{"compound": "clean (0001) facet of Ru", "system": "reaction [C7H5O]* + Ru(tmm)(CO)3 → [C7H5O]Ru(tmm)(CO)2* + CO (Ru(tmm)(CO)3 = tricarbonyl(trimethylenemethane)ruthenium) at a full inhibitor layer of benzaldehyde (bound by benzaldehyde → C7H5O* + ½ H2; 2.5 per nm²), 1.57 nm² cell, gas at 10 Pa", "method": "transition-state theory on r2SCAN+rVV10", "remark": "not checked against measurements; an unconfirmed saddle; with estimated vibrations", "Arrhenius parameter Ea for the rate constant from the adsorbed state at 250 °C [eV]": 1.69, "log₁₀ of the Arrhenius prefactor for the surface reaction starting from the adsorbed state, in s⁻¹, at 250 °C": 12.5, "log10(k/s⁻¹) from the adsorbed state at 250 °C": -3.8, "log10 of the rate constant of the reverse reaction in s⁻¹ at 250 °C": 7.8, "log10 of the reactive uptake coefficient at 250 °C": -15.2}
{"compound": "bare W(110)", "system": "reaction MoCl5 → MoCl4* + Cl* at a full inhibitor layer of butyl(dimethylamino)dimethylsilane (bound by SiMe2(nBu)(NMe2) → SiC8H20N* + ½ H2; 2.0 per nm²), less one molecule per cell,, 1.48 nm² cell, gas at 10 Pa", "method": "transition-state theory on r2SCAN+rVV10", "remark": "not checked against measurements; from a constrained structure, not a true saddle; with estimated vibrations", "Arrhenius parameter Ea for the rate constant from the adsorbed state at 400 °C [eV]": 0.37, "log₁₀ of the Arrhenius prefactor for the surface reaction starting from the adsorbed state, in s⁻¹, at 400 °C": 13.2, "log10(k/s⁻¹) from the adsorbed state at 400 °C": 10.4, "log10 of the one-way (forward) rate per site in s⁻¹ at 400 °C, with no reverse reaction": 4.1}
{"compound": "amorphous Al2O3 with 7.2 OH per nm²", "system": "reaction [CHO2]* + Mo(CO)6 → [CHO2]Mo(CO)5* + CO at a full inhibitor layer of HCOOH (bound by HCOOH + OH* → CHO2* + H2O; 4.5 per nm²), less one molecule per cell,, 1.11 nm² cell, gas at 10 Pa", "method": "transition-state theory on ωB97M-V//r2SCAN+rVV10", "remark": "not checked against measurements; an unconfirmed saddle; one patch of a glass that a learned potential made; the slab has a lower form; with estimated vibrations", "Arrhenius parameter Ea for the rate constant from the adsorbed state at 250 °C [eV]": 1.37, "log10(k/s⁻¹) from the adsorbed state at 250 °C": -0.9, "log10 of the rate constant of the reverse reaction in s⁻¹ at 250 °C": 6.4, "log10 of the reactive uptake coefficient at 250 °C": -11.2}
{"compound": "a-HfO2 with a surface OH coverage of 6.7 per nm²", "system": "reaction O-H* + HfCl4 → O-HfCl3* + HCl at a full inhibitor layer of 2,2,6,6-tetramethyl-3,5-heptanedione (enol) (bound by Hthd + OH* → C11H19O2* + H2O; 1.7 per nm²), less one molecule per cell,, 1.19 nm² cell, gas at 10 Pa", "method": "transition-state theory on ωB97M-V//r2SCAN+rVV10", "remark": "not checked against measurements; an unconfirmed saddle; one patch of a glass that a learned potential made; with estimated vibrations", "Arrhenius parameter Ea for the rate constant from the adsorbed state at 250 °C [eV]": 0.79, "log10(k/s⁻¹) from the adsorbed state at 250 °C": 5.5, "log10 of the reactive uptake coefficient at 250 °C": 0.0}